{"compound": "Cu", "space_group": "Fm-3m, no. 225", "system": "argon interstitial, most stable site, Ar takes a site of Cu and pushes that atom out, Ar next to 13 Cu, host Cu displaced off the lattice sites", "method": "r²SCAN", "shortest argon-copper distance [Å]": 2.67, "Ar–vacancy distance (vacancy on the nearest ideal Cu site) [Å]": 0.00}